Simulation summary

Ti₅MnPt₆ (space group Immm) by r2SCAN+rVV10 (remark: doubtful: it includes the strain energy of another functional's geometry) => energy of formation -0.93 eV per atom
In₄AlGa₅As₈Bi₂ (space group C2) by r²SCAN => energy of formation -0.31 eV per atom
ZrPdSb (space group Pnma) by mBEEF (remark: doubtful: it includes the strain energy of another functional's geometry) => energy of formation -0.92 eV per atom
Ti4HF7 (space group P-43m) by GGA-PBEsol => energy of formation -2.36 eV per atom
BaIrNiSi2 (space group I-4m2) by GGA-PBEsol => energy of formation -0.65 eV per atom
BiTeSe₄ (space group P2/m), two-dimensional structure, 1L by r2SCAN+D3(BJ) => energy of formation 0.01 eV per atom
Ni₅Ge (space group Cmmm) by GGA-PBEsol => energy of formation -0.20 eV per atom
ScGaAl₂N₄ (space group Pm) by GGA-PBEsol => energy of formation -1.27 eV per atom
ordered In₀.₄Al₀.₆Sb (space group Imm2) by GGA-PBEsol => energy of formation -0.10 eV per atom
Ag2ZrCl6 (space group R-3) by HSE => energy of formation -1.36 eV per atom
MgPt2In (space group I4/mmm) by HSE (remark: doubtful: it includes the strain energy of another functional's geometry) => energy of formation -0.84 eV per atom
Ge₇Si₆C₃ (space group R3m) by LDA => energy of formation 0.42 eV per atom
ZrSnSiGeO8 (space group I-4m2) by HSE => energy of formation -2.45 eV per atom
Y₃LuCu₄C₄ (space group I-42m) by optPBE-vdW (remark: doubtful: it includes the strain energy of another functional's geometry) => energy of formation -0.27 eV per atom
Sr₃AsSb (space group Pmmn) by PET-MAD-S 1.6+D3(BJ) (machine-learned potential) => energy of formation -1.33 eV per atom
CsRbTe3 (space group Cmc21) by LDA (remark: doubtful: it includes the strain energy of another functional's geometry) => energy of formation -0.71 eV per atom